PBEsol on r2SCAN+rVV10 geometries predicts that perovskite AgTaO3 (stress-free, space group R-3c, pseudocubic axes a ≤ b ≤ c) (remark: not checked against measurements) has a mean Born effective charge of Ag along a of 1.43 e, a mean Born effective charge of Ag along b of 1.43 e, a mean Born effective charge of Ag along c of 1.44 e, a mean Born effective charge of Ta along a of 8.81 e, a mean Born effective charge of Ta along b of 8.81 e and a mean Born effective charge of Ta along c of 8.83 e.